According to r²SCAN+U, triclinic Cs4Pu3Si4O17 (P1, #1) has an average QTAIM atomic volume of Cs of 35.6 Å3, an average QTAIM atomic volume of Pu of 15.5 Å3, an average QTAIM atomic volume of Si of 2.8 Å3 and an average QTAIM atomic volume of O of 17.0 Å3.
At the DFT (r2SCAN) level, tetragonal CrNiIr6 (P4/mmm, #123) shows a Cr 3d PDOS per atom integrated over occupied states of 5.0, a normalized first moment of the occupied Cr 3d projected density of states about E_F of -2.53 eV, a Ni 3d PDOS per atom integrated over occupied states of 8.7, a normalized first moment of the occupied Ni 3d projected density of states about E_F of -2.39 eV, an Ir 5d PDOS per atom integrated over occupied states of 7.9 and a normalized first moment of the occupied Ir 5d projected density of states about E_F of -3.71 eV.